Simulation summary

crystal; space group; system; theory; remark; result
dissociation of adsorbed Al(CH3CH(CH2)CH3)Br into adsorbed AlBr and adsorbed CH3CH(CH2)CH3 on Al-terminated D023-ZrAl3(110); -; -; harmonic transition-state theory on rev-vdW-DF2; this method missed its lab check on barriers; "log10 of the forward rate constant in s⁻¹ (200 °C) 7.4; log10 of the forward rate constant in s⁻¹ (300 °C) 8.2; log10 of the forward rate constant in s⁻¹ (400 °C) 8.8; log10 of the backward rate constant in s⁻¹ (300 °C, per site at unit coverages) 11.7"
single-layer Al2Se3 with an α-In2Se3-type structure; -; relaxed from polar initial positions, fourfold metal on the lower side, sixfold on the upper; LDA; "not checked against measurements; another form is lower than the polar one"; "lattice constant 3.713 Å; thickness between its outer atomic planes 6.20 Å; height of the middle anion above the metals' mean 0.374 Å; out-of-plane 2D polarization (positive upward) -16.05 pC/m; electrostatic potential step (vacuum above minus below) -1.813 V"
gas-phase oxidative addition Ru(Me-amd)2(CO) + HI → RuH(Me-amd)2I(CO); -; Me-amd: N,N'-dimethylacetamidinate; PW6B95-D3(BJ)//ωB97X-D3(BJ); the same calculation in ωB97M-V missed its lab check on activation energies; transition-state enthalpy at 298 K (relative to the separated reactants, singlet path, step 2 of 2) -58.5 kJ/mol
bare a-Al2O3; -; "C atom (bonded to 3 H and Ga; one of 2 alike) of intact adsorbed GaMe3, areal coverage of 0.90 per square nanometer"; r2SCAN ΔSCF on r2SCAN+rVV10 geometries; "not checked against measurements; one small patch, and a learned potential made the glass; partly dissociated, with a bond stretched by over 18%; at best metastable, as a reacted form is lower"; "core-level C 1s binding-energy shift (relative to C bonded to 3 H and Ga in gaseous GaMe3) 0.11 eV; initial-state part of the C 1s shift (relative to C bonded to 3 H and Ga in gaseous GaMe3) 0.84 eV; final-state (screening) part of the C 1s shift (relative to C bonded to 3 H and Ga in gaseous GaMe3) -0.73 eV"
the reaction Ir(acac)3* → Ir(CH3C(O)CC(CH3)O)(acac)2* + H* on Ir(211) precovered with 4.4 Al per nm²; -; 1.82 nm² cell, acac: acetylacetonate; harmonic transition-state theory on optB88-vdW//rev-vdW-DF2; "the same calculation in rev-vdW-DF2 missed its lab check on clean surfaces' barriers; may be too fast, as any rise to the separated fragments isn't counted"; "log10 of the forward rate constant in s⁻¹ (200 °C) 11.1; log10 of the forward rate constant in s⁻¹ (300 °C) 11.6; log10 of the forward rate constant in s⁻¹ (400 °C) 12.0; log10 of the reaction probability per collision from the gas (300 °C) 0.0"
elementary step SiH2Cl2* → SiH2Cl* + Cl* on NiSi(111) (Ni/Si termination, CO precoverage 8.6 nm⁻²); -; surface cell area 1.16 nm²; harmonic transition-state theory on RPBE//rev-vdW-DF2; "the surface itself rearranges; the layer rearranges into a higher form than its reference, and a lower one may exist; the barrier may be too high, as the path starts above the reactants' lowest state"; log10 of the backward rate constant in s⁻¹ (300 °C, per site at unit coverages) -19.3
β-Si3N4(0001) with 6.0 NH2 and 6.0 NH per nm²; -; "reaction N-SiH2(SiH3)* + NH3 → N-SiH2(NH2)* + SiH4 (co-reactant's ligand exchange; following N-H* + Si3H8 → N-SiH2(SiH3)* + SiH4; the grafted Si is bonded to one NH of the surface), 1.50 nm² cell"; r2SCAN+rVV10; this method missed its lab check on barriers; "activation barrier (from the adsorbed state) 1.18 eV; transition-state energy (relative to the separated reactants) 0.82 eV; reverse barrier (from the adsorbed products) 1.60 eV; overall barrier (largest rise from any state to a later one, desorption included) 1.18 eV"
interstitial La in amorphous Cu50Ta50; -; inserted into the largest voids, then relaxed, average over sites; r²SCAN; "not checked against measurements; a learned potential made the glass"; solution energy (against bulk La) 1.81 eV
molybdenum disilicide; I4/mmm; Be diffusion via vacancies, occupying the Si lattice site, associated with a missing Si atom; r²SCAN; -; "Bader charge of Be (at the transition state) 1.52 e; magnetic moment of Be (at the transition state) 0 μB; relaxation volume (at the transition state) -2.8 Å³; shortest Be-Mo distance (at the transition state) 2.38 Å; shortest Be-Si distance (at the transition state) 2.46 Å"
initially bare Si(100), with buckled dimers (p(2×2)), then modified (added F: 16.9 per nm²); -; recoil ejection of F from the surface, kick along the outward normal to the F atom, which has 1 F-Si bond to the surface and is outermost, 1.18 nm² cell at 0 K, one trajectory after a recoil of 4.419 eV; r2SCAN molecular dynamics; may be off, as the trajectory didn't conserve energy well; "gain in potential energy (at 241.64 fs) 3.55 eV; gain in potential energy (at 287.51 fs) 4.05 eV"
aqueous [MoO(C3H2O4)(OH)(H2O)2]; -; "distorted octahedral, doublet, ligand bound by 2 carboxyl O; ligand, in any protonation state: malonate"; B3LYP-D4/C-PCM with no outer waters; -; "shortest bond length from Mo to the ligand's carboxyl O 1.993 Å; longest bond length from Mo to the ligand's carboxyl O 2.037 Å; bond length from Mo to oxo 1.675 Å; bond length from Mo to hydroxide 1.929 Å; shortest bond length from Mo to water 2.155 Å; longest bond length from Mo to water 2.379 Å"
α-quartz silica; P3_221; Zr–Zr complex (Zr_Si–Zr_Si), charge -1, spin 1/2, about C1 symmetry, nucleus: O with 2 Zr at 1.93 to 1.98 Å, 1.98 Å from the atom with the most spin; HSE; a lower, rearranged state exists; "isotropic ¹⁷O hyperfine coupling a -0.61 MHz; axial ¹⁷O hyperfine coupling b (A∥ = a + 2b) -9.84 MHz; net spin on the atom (in its Voronoi cell) 0.079 electrons; net p spin on the atom (in its PAW sphere) 0.025 electrons"
amorphous In2O3; -; "O atom (bonded to 4 In; to 3 In without the defect; 2.53 Å from the defect) at interstitial H (charge -1; as H on metal; nearest metals In at 1.7 Å, In at 3.1 Å, In at 3.1 Å, In at 3.2 Å and In at 3.5 Å)"; HSE06 on r2SCAN geometries; "such values missed their lab check; a learned potential made the glass; usually not the lowest form at this charge; includes a lasting rearrangement of the glass"; quadrupole coupling C_Q of ¹⁷O 1.83 MHz
tetragonal (P4mm) PbZr0.5Ti0.5O3(001) sandwiched between short-circuited Ir(001) electrodes; -; 16 cation planes thick, ending in (Zr,Ti)O2 below and PbO above, ordered alloy, fcc Ir strained to fit the film, abrupt single-domain model, at the bottom electrode; PBEsol on r2SCAN+rVV10 geometries; "the same calculation in r2SCAN+rVV10 missed its lab check; a band edge is near the Fermi level in r2SCAN+rVV10, so carriers may spill into the film; includes any change in the interface's bonding"; change in the electron barrier on polarization switching (pointing away from the electrode minus toward it) 0.88 eV
In-Ga-Zn oxide (amorphous, 3:1:1 metal atomic ratio); -; "In atom (bonded to 6 O; 3.67 Å from the defect) at an O vacancy holding two H (charge 0; as two H on metals; the missing O was bonded to 4 In; nearest metals In at 2.1 Å, In at 2.2 Å, In at 2.4 Å, In at 2.6 Å and In at 3.8 Å)"; r²SCAN; "not checked against measurements; a learned potential made the glass; the structure isn't a minimum in HSE06; with the core hole its sign may differ"; "initial-state In 1s binding-energy shift (relative to its element's mean in the defect-free film) 0.01 eV; initial-state In 1s binding-energy shift (relative to the same atom without the defect) -0.13 eV"
3C-silicon carbide; -; Pt on the Si site (Pt_Si), 3C polytype, charge -1, spin 3/2, about Td symmetry, nucleus: Si with 4 C at 1.85 to 1.90 Å, 3.1 Å from the atom with the most spin, mean of 12 alike; PBEsol on HSE06 geometries; the isotropic part lacks core polarization; "isotropic ²⁹Si hyperfine coupling a -0.07 MHz; axial ²⁹Si hyperfine coupling b (A∥ = a + 2b) -0.17 MHz"
BiSbTe3; P2/m; Co on the Sb site (Co_Sb), ordered alloy; r2SCAN+rVV10 with HSE06 band edges; "a charge may not be stable; this method missed its lab check"; lowest stable charge -2 e
InAs (110) surface, no adsorbates; -; "etch step *InF + F2(g) → *InF-F + F (on 1 As), where F is shared with In (F2 splitting its F-F bond; once the site has reacted with 1 F2), 1.57 nm² surface cell"; r2SCAN+rVV10; the saddle covers only a later part of the step; "In-F distance at the transition state (a bond that the reaction forms) 2.90 Å; F-F distance at the transition state (a bond that the reaction breaks) 3.91 Å; lower bound on the transition state's imaginary frequency 70 cm-1"
Si2N2O; Cmc21; vacancy of O next to a vacancy of Si, in its lowest form at each charge; HSE; not checked against measurements; "change in formation energy at a hydrostatic volume change of -1.5% (charge -2, Fermi level at the valence band top) 137 meV; change in formation energy at a hydrostatic volume change of +1.5% (charge -2, Fermi level at the valence band top) -155 meV; change in formation energy at -2% biaxial strain in the (001) plane (charge -2, Fermi level at the valence band top) 154 meV; change in formation energy at +2% biaxial strain in the (001) plane (charge -2, Fermi level at the valence band top) -375 meV; change in formation energy at -1% strain under uniaxial stress along [100] (charge -2, Fermi level at the valence band top) -17 meV; change in formation energy at +1% strain under uniaxial stress along [100] (charge -2, Fermi level at the valence band top) -19 meV"
zinc-blende CdTe; F-43m; Au on Cd's site, net spin 1 μB at charge 0 and 0 μB at charge -1; r²SCAN; such energies were too low in their lab check; "vertical emission energy if radiative (electron capture at charge 0) 0.80 eV; vertical photoionization energy (electron release from charge -1) 1.00 eV; vertical emission energy if radiative (hole capture at charge -1) 0.18 eV; vertical photoionization energy (hole release from charge 0) 0.37 eV"
3 H added to a Ga vacancy near the interface of a-Al2O3 deposited on a-InGaZnO4; -; d_int = 2.2 Å (in a-InGaZnO4, from interface #1); HSE; "one site in one model; an unsure charge correction; the passivant doesn't stay bonded at the defect; the defect moves or rebonds away from this site; its depth differs with its charge; includes a wider rearrangement of the stack; not checked against measurements"; binding energy (positive if bound) relative to 3 separate atoms of interstitial H 4.7 Å into the amorphous InGaZnO4 (Fermi level at the CBM of amorphous InGaZnO4) 1.29 eV
Cu(P(CH3)3) adsorbed on Al/Cu-terminated θ-CuAl2(101); -; -; r2SCAN+rVV10//rev-vdW-DF2; the same calculation in rev-vdW-DF2 missed its lab check; formation energy (against Cu(s), CH4(g), PH3(g) and H2(g)) -0.26 eV
indium phosphide; F-43m; Ga on P's site at the In core of the 90° Shockley partial, Burgers vector 1/6⟨112⟩, line along ⟨110⟩, glide plane (111), core structure: glide set, with the double-period reconstruction, one defect per 16.7 Å of line; HSE06 on r2SCAN geometries; the same calculation in r2SCAN missed its lab check in Si; binding energy to the dislocation (positive if they attract, charge 0) 1.89 eV
P21/c HfO2 with N and H substituting for 1.56% and 1.56% of the anions respectively; -; Hf32O62NH supercell, zero stress; r2SCAN+rVV10; not checked against measurements; mean optical permittivity 4.63